Calculated properties

| formula | symmetry | method | remark | energy of mixing from Ca3AsBr3 and Sr3AsBr3 in the Pm-3m structure [meV/atom] |
|---|---|---|---|---|
| Ca2SrAsBr3 | P4/mmm, #123 | WC | doubtful: it includes the strain energy of another functional's geometry | 17.03 |